Simulation summary

Crystal	Symmetry	Method	Volume [Å³/atom]
CsCdAlTe₃	C222₁, #20	r²SCAN	40